Simulation summary

r²SCAN gives Si on In's site next to interstitial H in zinc-blende InP (F-43m) (charge 0, C3v symmetry, local vibrational mode: the 5th highest of 7, mostly of atoms other than the defect's H and Si, 2-fold degenerate, in a phonon gap) a largest single-atom fractional contribution to the mode kinetic energy among the 3 P neighbors 2.31 Å away from the Si of the defect of 0.25, a 2nd largest fractional contribution to the mode kinetic energy among the 3 P neighbours 2.31 Å away from the Si of the defect of 0.21, a fraction of the mode's kinetic energy on a P atom 2.31 Å from the defect's Si atom (3rd largest fraction among 3 such atoms) of 0.12 and a fraction of the mode's kinetic energy on a nearby P atom of 0.09. r²SCAN gives Be on Ga's site next to interstitial Be in wurtzite GaN (P63mc) (charge +1, Cs symmetry, local vibrational mode: the 7th highest of 10, in a phonon gap) a mode KE fraction on one Ga at 2.41 Å from defect Be (lower of 2 values) of 0.03 and an angle between the c axis and the displacement of the defect Be atom farther from its nearest N of 90 degrees.